tetragonal CaGaPt$_{2}$Sn in P4/nmm / r2SCAN (remark: elastically unstable) / 11 component of the elastic stiffness tensor in Voigt notation: 108 GPa / 12 component of the elastic stiffness tensor in Voigt notation: 79.7 GPa / 13 component of the elastic stiffness tensor in Voigt notation: 109 GPa / 33 component of the elastic stiffness tensor in Voigt notation: 152 GPa / 44 component of the elastic stiffness tensor in Voigt notation: 23.8 GPa / 66 component of the elastic stiffness tensor in Voigt notation: -11.1 GPa
monoclinic In$_{5}$Mg$_{5}$Sn$_{2}$ in C2/m / r2SCAN / V$_{zz}$(Sn): 10.3 ×10²¹ V/m² / asymmetry parameter η of the Sn EFG tensor: 0.46
kesterite-type Cu$_{2}$GeSe$_{4}$Zn / r2SCAN / incompressibility: 68 GPa
trigonal AsF$_{6}$LiSn in P3 / r2SCAN+rVV10 / m$_{h}$* (ab plane): 8.8 mₑ / hole eff. mass (c direction): 3.8 mₑ